Computed values

rev-vdW-DF2 gives ZrCl$_4$/ZrN(100), clean surface (coverage 0.73 × 10¹⁴ cm⁻², molecular state) a shortest Zr_ads–N_surf bond distance of 2.14 angstrom.